First-principles data

SrCaIn2Al2Te5Se3 [P1, #1] | PET-MAD-S 1.6+D3(BJ) (machine-learned potential) | average volume per atom: 31.4 Å³/atom